1. orthorhombic VCoNi₂Si₅ (space group #44): PBEsol lowest zone-center optical phonon frequency (negative if imaginary) 117.8 cm^-1
2. VNi2Ga (space group P4/mmm), (110) surface, 5.6 Å film: GAM (remark: doubtful: it includes the strain energy of another functional's geometry) surface energy per unit area 2.1 J/m2
3. orthorhombic CuMoO₄ (110) surface (space group #63), 9.6 Å slab: HSE03 (remark: doubtful: the run may have ended in a false, metastable or unconverged electronic or spin state) ionization potential 6.0 eV
4. Ta2PdS6 (space group C2/m), Ge substituting for S (site 3 of 3), 1 in 18: rVV10 ΔE_sub 2.4 eV
5. tetragonal NiAu₄ (space group #87): AM05 heat of formation 0.1 eV per atom
6. monoclinic Hf₅SnSb₂ (space group #15), point defect Al_Sn, 1 in every 4 substituted: MS-PBEl (remark: doubtful: it includes the strain energy of another functional's geometry) ΔE_sub -0.5 eV
7. RuS (space group P4/nmm), sheet, 1 layer: r2SCAN+rVV10+SOC heat of formation -0.4 eV per atom
8. trigonal Rb₂ZrF₆ (space group #164), point defect S_F, 1 in every 18 substituted: r2SCAN+rVV10 net μ_spin per cell 1 μ_B, maximum site-projected spin moment 0.722 μ_B
9. orthorhombic TaNb₂AsP₂ (space group #44), point defect Asᵢ[0], 48-atom cell, chemical potentials of the pure elements: HSE06 (remark: doubtful: it includes the strain energy of another functional's geometry) formation energy 4.6 eV
10. tetragonal Rb₂AgAuH₆ (space group #139): r2SCAN lattice constant a 5.946 angstrom, unit cell dimension c 9.133 angstrom
11. CdSnS2 (space group P63mc), (11-20) surface, 6.0 Å film: PBEsol surface energy per unit area 0.3 J/m2
12. orthorhombic CsI₂Br (space group #62): HSEsol theoretical Eg^dir 2.870 eV
13. MgScMoO4 (space group Imma), Ta substituting for Mo, 12.5% Ta: r2SCAN+D3(BJ)-ATM (remark: doubtful: the cells may differ in a second way, such as a distortion that only some of them made, so their differences needn't come from the stated change) D(E) averaged from about 0.4 eV below to about 0.4 eV above EF 0.339 states/eV per atom
14. tetragonal Ni₉Zn₂Sb (space group #123), point defect V_Sb[0], 48-atom cell, chemical potentials of the pure elements: PBEsol formation energy 3.0 eV
15. trigonal Ba₃SrTaNbO₉ (space group #156): r2SCAN mean atomic volume 16 Å3/atom
16. orthorhombic Ca₂Ir₂Ga (100) surface (space group #71), 4.0 Å slab: PET-OMAD-S (machine-learned potential) surface energy per unit area 1.2 J/m2
17. CaLaZnIn, (110)-oriented film, thickness of about 8 Å, with substitution of the outermost Ca by Sr: PBEsol D(E) averaged from about 0.2 eV below to about 0.2 eV above EF 0.637 states/eV per atom
18. orthorhombic Ba₂AgZn₃Sb₄ (space group #21), point defect Ge_Sb (site 1 of 3), 1 in every 12 substituted: PBEsol (remark: doubtful) D(E) averaged from about 0.4 eV below to about 0.4 eV above EF 0.235 states/eV per atom
19. LaNi2Al5 (space group Immm), (010) surface, 7.0 Å film: HSE12s+SOC D(E) averaged from about 0.2 eV below to about 0.2 eV above EF 0.467 states/eV per atom
20. orthorhombic ordered Hf₂TiSi₁.₅Ge₀.₅ (space group #38): r2SCAN bulk modulus K 152 GPa
21. orthorhombic NbCoB₂ (space group #62): r2SCAN+rVV10 D(E) averaged from about 0.4 eV below to about 0.4 eV above EF 0.495 states/eV per atom
22. ScCu2Ga3 (space group P6/mmm): HSE06 theoretical Eg 0.0 eV
23. rhombohedral Y₈GeSe₃S₃ (space group #166), point defect Sᵢ[0], supercell size: 30 atoms: WC D(E) averaged from about 0.4 eV below to about 0.4 eV above EF 0.397 states/eV per atom
24. D022 TaAl3 (space group I4/mmm), Ti substituting for Al (site 1 of 2), 1 in 27: LDA D(E) averaged from about 0.4 eV below to about 0.4 eV above EF 0.262 states/eV per atom
25. trigonal MgCd₅S₆ (space group #156), point defect Te_S (site 2 of 6), 1 in every 18 substituted: HSE06 ΔE_sub 0.7 eV
26. orthorhombic Pd₃Ni₄Ge₄ (space group #44), point defect Sb_Ge (9-fold site), 1 in every 12 substituted: PBEsol D(E) averaged from about 0.4 eV below to about 0.4 eV above EF 0.444 states/eV per atom
27. TiRuIrAl (space group F-43m), (110) surface, 10.7 Å film: PBEsol WF 4.6 eV
28. tetragonal MnFeSn₄ (space group #97), point defect Cd_Mn, 1 in every 4 substituted: r2SCAN ΔE_sub 1.1 eV
29. orthorhombic Ta₂NbMoSe₈ (space group #44), point defect V_Se[0] (site 4 of 4), supercell size: 24 atoms: r2SCAN+rVV10 mean radial shift ⟨Δr⟩ of the defect's first neighbours (negative if inward) -0.118 angstrom, largest displacement magnitude among host-lattice atoms 0.142 angstrom
30. TaW5Mo4 (space group P4/mmm), neutral Mo-on-W antisite (site 3 of 3), 40-atom cell, from the pure elements: PBEsol formation energy 0.0 eV
31. tetragonal TaNb₂ (001) surface (space group #139), 19.7 Å slab: r2SCAN average nearest-neighbor distance ⟨dNN⟩ 2.823 angstrom, film thickness (nucleus to nucleus) 17.87 angstrom, shortest interatomic distance d_min 2.758 angstrom
32. Zr5CdPb3 (space group P63/mcm): BEEF-vdW mean atomic volume 23 Å3/atom